Crystal  Space group  Method  Formation energy referenced to the C2/m phases of MgV2O2F8 and MgNb2O2F8 [meV/atom]
MgNbVO2F8  Cm  LDA+U  1.034